Calculated properties

compound; space group; system; theory; ionization potential [eV]
C4H8Cl2NpO3 (11-1) surface; #15; top layer Cl (out of HCl), then H, H (out of HCl) and H, from the bulk band edges; r2SCAN+rVV10; 7.37
Li2AgSb (331) surface; #216; top layer half a layer of Li, then Li and Sb, from the bulk band edges; HSE; 3.42
cubic magnesium peroxide (110) surface; -; top layer O, then Mg2O2, from the bulk band edges; HSE; 7.41
Ag2SnTe2S; Cmc21; (110) surface, ending in SnTeS over Ag, from the bulk band edges; r2SCAN+rVV10; 5.22
Ba2MgBi2 (100) surface; #36; top layer Ba2MgBi2, then Ba2MgBi2, from the bulk band edges; HSE; 3.75
Gd2NCl3 (010) surface; #60; top layer 0.5 Cl (out of NCl), then Gd, Cl, NCl0.5 (out of NCl) and Cl, from the bulk band edges; HSE; 6.80
CaAgF3 (010) surface; #62; top layer half a layer of AgF, then F, from the bulk band edges; HSE; 7.79
GeNF (010) surface; #36; top layer F, then Ge, from the bulk band edges; HSE; 9.78
SrSi2O5; Cmce; (112) surface, ending in half a plane of O over SiO2, from the bulk band edges; r²SCAN; 6.61
Mg3Se2S (010) surface; #9; top layer Mg2SeS, then Mg2Se2, from the bulk band edges; r2SCAN+rVV10; 6.51
La2Mn2O3Se2; I4/mmm; (001) surface, ending in half a plane of Se over Mn2O, from the bulk band edges; r²SCAN; 5.45
HgAl2S4 (100) surface; #82; top layer half a layer of S, then half a layer of S and HgAl2, from the bulk band edges; HSE; 7.92
LiSr2Al(CN2)4; C2/c; (110) surface, ending in N over LiSrC, from the bulk band edges; r²SCAN; 5.10
MgSe2 (101) surface; #58; top layer Se, then Mg, from the bulk band edges; r²SCAN; 5.57
Ca4PNSe (001) surface; #63; top layer half a layer of Ca, then Ca2PNSe, from the bulk band edges; r²SCAN; 2.00
Tl2Hg3S4; C2/c; (001) surface, ending in Tl over S, from the bulk band edges; HSE; 5.46
BaAg2MgV2O8; P-3; (10-10) surface, ending in O (out of AgVO2) over AgVO (out of AgVO2) and O, from the bulk band edges; r²SCAN; 7.01
cordierite (Mg2Al4Si5O18); -; (111) slab, top layer half a layer of O, then O, from the bulk band edges; r²SCAN; 8.24
Sr3Si2As4 (010) surface; #15; top layer Sr, then SrAs2, from the bulk band edges; HSE; 4.03
ordered Mg0.2Hg0.4Cd0.4Te (1110) surface; #119; top layer MgHg2Cd2Te5, then MgHg2Cd2Te5, from the bulk band edges; HSE; 5.56
MgFe(CO3)2; P-1; (011) surface, ending in 2 O over MgFeC2O2, from the bulk band edges; r2SCAN+U; 5.96
Sr2WO5 (001) surface; #62; top layer Sr, then O, from the bulk band edges; HSE; 5.07
AgCuCdGeSe4; I-4; (101) surface, ending in half a plane of Cd over Se, from the bulk band edges; r2SCAN+rVV10; 5.11
NASICON-type silver titanium phosphate (10-14) surface; -; top layer O, then TiO, from the bulk band edges; r²SCAN; 6.77
Li4NpO5 (101) surface; #87; top layer O, then Li, O and Np, from the bulk band edges; r²SCAN; 5.12
BaSn(PO4)2; C2/m; (100) surface, ending in O over O, from the bulk band edges; HSE; 9.95
BaGd2PdO5 (001) surface; #127; top layer half a layer of O, then BaPd, from the bulk band edges; r²SCAN; 5.59
K3ZnH5 (110) surface; #140; top layer K2H2, then K, from the bulk band edges; r²SCAN; 4.40
LaAu2(SO4)4; C2/m; (100) surface, ending in 2 O over 2 O, from the bulk band edges; HSE; 8.49
KCaBr3; Pnma; (010) surface, ending in half a plane of KBr over Br, from the bulk band edges; r2SCAN+rVV10; 6.83
NaLa6OsI12 (10-11) surface; #148; top layer half a layer of Na, then I, from the bulk band edges; r2SCAN+rVV10; 4.03
Cu2AlBS4 (110) surface; #82; top layer CuBS2, then S, from the bulk band edges; HSE; 6.24